{"formula": "RhCu6", "sg": "R-3m", "case": "(11-20) surface", "xc": "r²SCAN", "remark": "on (11−20), next to Cu and Rh", "r²SCAN co-adsorption energy of adjacent H₂ fragments [eV]": -1.18}
{"formula": "Ca2 Cu1 Ga1", "sg": "Pmc2₁", "xc": "r2SCAN+rVV10", "heat of formation [eV atom⁻¹]": -0.30}
{"formula": "Hf4 N3(101̄7)", "sg": "R3m", "xc": "the study of adsorption in HSE06 (starting from r2SCAN's structures)", "remark": "on one of two sides that nearly tie", "DFT-HSE06 adsorption energy of atomic hydrogen [eV]": -1.16}
{"formula": "wolframite-type magnesium wolframate", "sg": "P2/c", "xc": "r²SCAN", "energy of the self-trapped hole level above the valence band maximum [eV]": 1.91, "STH binding energy [eV]": 0.71, "STH level depth on oxygen [eV]": 1.91}
{"formula": "Bi1 Ca2 O6 Sc1", "sg": "P2₁/c", "case": "interstitial Ag (Agᵢ)", "xc": "the study of a defect (r2SCAN, against HSE06's band edges)", "E_f(defect) at EF = (EV + EC)/2 for the most favorable chemical potentials [eV]": 3.41, "E_f(Ag_i) at EF = E_VBM + Eg/2 with μ_Ag at its elemental value [eV]": 3.41}
{"formula": "In1 N1 Ti3", "sg": "P4/mmm", "case": "spin polarization neglected", "xc": "r²SCAN", "heat of formation [eV atom⁻¹]": -0.97}
{"formula": "Mn2 Pd3(105)", "sg": "I4/mmm", "xc": "r²SCAN", "surface formation energy [J/m^2]": 1.55}
{"formula": "Cu3SbS3", "sg": "P212121", "xc": "r²SCAN", "high-frequency dielectric constant ε∞ (r2SCAN)": 9.70}
{"formula": "La4CoIn", "sg": "C2/m", "xc": "r2SCAN+rVV10", "elongation of the equilibrium crystal shape": 1.04, "equilibrium morphology flatness": 1.09, "percentage area of the main crystallographic form in the equilibrium habit [%]": 29, "area-averaged γ of the equilibrium crystal shape (ECS) [J/m^2]": 0.90, "energy of formation for a particle 5 nanometres in size [eV atom⁻¹]": -0.049, "equilibrium crystal shape (ECS) sphericity Ψ": 0.94}
{"formula": "ordered CdSe₀.₈S₀.₂", "sg": "P3m1", "xc": "r2SCAN with spin-orbit coupling", "r2SCAN spin splitting at the valence band maximum [meV]": 0.000, "VBM k-linear spin-splitting strength (r2SCAN+SOC) [eV Å]": 0.00, "Rashba character of the spin texture around the valence band maximum in r²SCAN [%]": 0.00, "CBM spin splitting (r2SCAN) [meV]": 0.000, "r²SCAN linear spin-splitting constant α_CBM [eV Å]": 0.06}
{"formula": "Ir2 Rb1 Sb2", "sg": "I4/mmm", "xc": "r²SCAN", "bulk modulus B [GPa]": 46}
{"formula": "V2MnSi6", "sg": "C222", "xc": "r²SCAN", "atomic volume [Å³/atom]": 12.1}
{"formula": "tricalcium tungstate", "sg": "P2₁/c", "xc": "r²SCAN", "bulk modulus B [GPa]": 132}
{"formula": "marcasite ferrous disulfide", "sg": "Pnnm", "experimental value": "bulk modulus = 146.5 GPa (marcasite, 298 K, DAC XRD compression)", "xc": "r²SCAN", "bulk modulus B [GPa]": 155}
{"formula": "Ca7 O48 Ru16 V1", "sg": "P3̄1m", "xc": "r²SCAN", "ρ_calc [g/cc]": 5.10, "ΔE vs. competing phases [meV per atom]": 54, "cohesive energy Ec [eV atom⁻¹]": 5.18}
{"formula": "BaPt2Pb2", "sg": "P21/m", "xc": "r²SCAN", "bulk modulus B [GPa]": 75}